Computed values

hafnium zirconium titanium oxide (HfZr₂TiO₈) (Pm, No. 6), neutral O vacancy (V_O) (site 5 of 8), 24 atoms per supercell
functional: PBE
average nearest-neighbor outward relaxation at the defect site: -0.021 Å
maximum change in position of a host atom: 0.278 Å

indium gallium aluminum nitride (InGa₂Al₃N₆) (P3m1, No. 156), neutral Ga-on-Al antisite (Ga_Al) (site 1 of 3), 36 atoms per supercell
functional: PBE
average nearest-neighbor outward relaxation at the defect site: 0.055 Å
maximum change in position of a host atom: 0.059 Å

iron iodide (FeI₂) (P3̄m1, No. 164), neutral Fe vacancy (V_Fe), 27 atoms per supercell
functional: rVV10
average nearest-neighbor outward relaxation at the defect site: 0.042 Å
maximum change in position of a host atom: 0.186 Å

scandium gallium aluminum oxide (Sc₂GaAlO₆) (R3, No. 146), neutral Al-on-Ga antisite (Al_Ga), 40 atoms per supercell
functional: LDA
average nearest-neighbor outward relaxation at the defect site: -0.054 Å
maximum change in position of a host atom: 0.063 Å

indium gallium aluminum antimonide (InGa₂Al₂Sb₅) (Cm, No. 8), neutral In-on-Al antisite (In_Al) (site 1 of 2), 30 atoms per supercell
functional: PBE
average nearest-neighbor outward relaxation at the defect site: 0.128 Å
maximum change in position of a host atom: 0.133 Å

Sn₃SSe₂ (P3̄m1, No. 164), neutral S vacancy (V_S), 24 atoms per supercell
functional: PBEsol
average nearest-neighbor outward relaxation at the defect site: -0.078 Å
maximum change in position of a host atom: 0.129 Å

B₆P₅N (Cm, No. 8), neutral B vacancy (V_B) (site 2 of 4), 36 atoms per supercell
functional: r²SCAN
remark: doubtful: the result may have an error that comes from the set-up or the analysis
average nearest-neighbor outward relaxation at the defect site: 0.337 Å

ZrNbCN (P4/mmm, No. 123), neutral Nb vacancy (V_Nb), 32 atoms per supercell
functional: PBE
average nearest-neighbor outward relaxation at the defect site: 0.081 Å
maximum change in position of a host atom: 0.138 Å

ordered Cd₀.₂₅Hg₀.₇₅Se (P4̄2m, No. 111), neutral Hg vacancy (V_Hg) (site 2 of 2), biaxially strained by -0.5% in the (001) plane, cell of 32 atoms
functional: PBEsol
average nearest-neighbor outward relaxation at the defect site: -0.275 Å
maximum change in position of a host atom: 0.276 Å

half-Heusler TiPtSn (F4̄3m, No. 216), neutral Ti-on-Pt antisite (Ti_Pt), 24 atoms per supercell
functional: r²SCAN
average nearest-neighbor outward relaxation at the defect site: 0.031 Å
maximum change in position of a host atom: 0.061 Å

MgCd3Te4 (P3m1), neutral Cd-on-Mg antisite, 32-atom cell
functional: PBE
average nearest-neighbor outward relaxation at the defect site: 0.034 Å
maximum change in position of a host atom: 0.046 Å

iron niobium selenide (FeNbSe₄) (P6̄m2, No. 187), neutral Nb vacancy (V_Nb), 24 atoms per supercell
functional: rev-vdW-DF2
average nearest-neighbor outward relaxation at the defect site: 0.013 Å
maximum change in position of a host atom: 0.079 Å

HfZr2N3 (I4/mmm), neutral Hf vacancy, 30-atom cell
functional: PBE
average nearest-neighbor outward relaxation at the defect site: 0.129 Å
maximum change in position of a host atom: 0.140 Å

yttrium gold oxide (YAuO₂) (P6₃/mmc, No. 194), neutral O vacancy (V_O), biaxially strained by -1.5% in the (0001) plane, cell of 32 atoms
functional: PBE
average nearest-neighbor outward relaxation at the defect site: -0.186 Å
maximum change in position of a host atom: 0.849 Å

Mg₂SnGeO₆ (R3, No. 146), neutral Sn vacancy (V_Sn), 40 atoms per supercell
functional: PBEsol
average nearest-neighbor outward relaxation at the defect site: 0.200 Å
maximum change in position of a host atom: 0.392 Å

GeSi5N8 (Pm), neutral N vacancy (site 5 of 8), 28-atom cell
functional: PBEsol
average nearest-neighbor outward relaxation at the defect site: -0.052 Å
maximum change in position of a host atom: 0.079 Å

lead telluride (PbTe) (I4/mmm, No. 139), neutral Pb vacancy (V_Pb), biaxially strained by +1% in the (001) plane, cell of 32 atoms
functional: PBEsol
average nearest-neighbor outward relaxation at the defect site: 0.029 Å
maximum change in position of a host atom: 0.047 Å

HfZrCN (P4/mmm, No. 123), neutral Zr vacancy (V_Zr), 32 atoms per supercell
functional: PBEsol
average nearest-neighbor outward relaxation at the defect site: 0.091 Å
maximum change in position of a host atom: 0.096 Å

Y2TaNbO8 (C2), neutral Y vacancy (site 1 of 2), 24-atom cell
functional: r²SCAN
average nearest-neighbor outward relaxation at the defect site: 0.164 Å
maximum change in position of a host atom: 0.316 Å

strontium platinum silver arsenide (Sr₂PtAgAs₂) (P6̄m2, No. 187), neutral Pt-on-Ag antisite (Pt_Ag), 24 atoms per supercell
functional: PBEsol
average nearest-neighbor outward relaxation at the defect site: -0.058 Å
maximum change in position of a host atom: 0.058 Å

gallium aluminum nitride (Ga₂AlN₃) (Cmc2₁, No. 36), neutral N vacancy (V_N) (site 1 of 3), 24 atoms per supercell
functional: PBEsol
average nearest-neighbor outward relaxation at the defect site: -0.054 Å
maximum change in position of a host atom: 0.097 Å

AgHF2 (R-3m), neutral F vacancy, 52-atom cell
functional: PBE
average nearest-neighbor outward relaxation at the defect site: -0.055 Å
maximum change in position of a host atom: 0.682 Å

Sc₂Ga₂SiO₈ (C2/m, No. 12), neutral Ga-on-Sc antisite (Ga_Sc), 39 atoms per supercell
functional: PBEsol
average nearest-neighbor outward relaxation at the defect site: -0.106 Å
maximum change in position of a host atom: 0.201 Å

Cd4Mg2S3Se3 (P-3m1), neutral Mg vacancy, 36-atom cell
functional: PBE
average nearest-neighbor outward relaxation at the defect site: 0.160 Å
maximum change in position of a host atom: 0.233 Å

ordered Sn₀.₁₂₅Si₀.₃₇₅Ge₀.₅ (R3m, No. 160), neutral Ge vacancy (V_Ge) (site 4 of 4), 32 atoms per supercell
functional: PBE
average nearest-neighbor outward relaxation at the defect site: -0.341 Å
maximum change in position of a host atom: 0.409 Å

trigonal Se (P3₂21, No. 154), neutral single vacancy (V_Se), 27 atoms per supercell
functional: r²SCAN+D3(BJ)
average nearest-neighbor outward relaxation at the defect site: -0.332 Å
maximum change in position of a host atom: 0.409 Å

Mg5Ge (R32), neutral Mg vacancy (next to 2 Ge and 10 Mg), 24-atom cell
functional: PBE
average nearest-neighbor outward relaxation at the defect site: -0.048 Å
maximum change in position of a host atom: 0.147 Å

MnFePd3Ni3 (P-4m2), neutral Mn vacancy, 32-atom cell
functional: PBEsol
average nearest-neighbor outward relaxation at the defect site: -0.024 Å
maximum change in position of a host atom: 0.080 Å

indium aluminum phosphide (InAl₅P₆) (P3m1, No. 156), neutral P vacancy (V_P) (site 5 of 6), 48 atoms per supercell
functional: r²SCAN
average nearest-neighbor outward relaxation at the defect site: -0.131 Å
maximum change in position of a host atom: 0.370 Å

Ge7Si5 (P1), neutral Ge vacancy (site 2 of 7), 24-atom cell
functional: PBE
average nearest-neighbor outward relaxation at the defect site: -0.090 Å
maximum change in position of a host atom: 0.345 Å

InGa₃N₂As₂ (Amm2, No. 38), neutral N vacancy (V_N) (next to 4 Ga), 32 atoms per supercell
functional: LDA
average nearest-neighbor outward relaxation at the defect site: -0.195 Å
maximum change in position of a host atom: 0.555 Å

W4S5Se3 (P1), neutral Se-on-S antisite (site 5 of 5), 24-atom cell
functional: PBE+D3(BJ)
average nearest-neighbor outward relaxation at the defect site: 0.023 Å
maximum change in position of a host atom: 0.038 Å